DFT results

Formula; Space group; Method; Result
SrNbIr; P4/nmm, No. 129; r²SCAN; "strontium 4d density of states at the Fermi energy per eV per strontium atom 0.52; niobium 4d density of states at the Fermi energy per eV per niobium atom 0.89; iridium 5d density of states at the Fermi energy per eV per iridium atom 0.26"
LiTl2U2S6; C2/m, No. 12; r2SCAN+rVV10; "thallium 6s density of states at the Fermi energy per eV per thallium atom 0.001; thallium 6p density of states at the Fermi energy per eV per thallium atom 0.008; uranium 6d density of states at the Fermi energy per eV per uranium atom 0.046; uranium 5f density of states at the Fermi energy per eV per uranium atom 0.60; sulfur 3p density of states at the Fermi energy per eV per sulfur atom 0.016"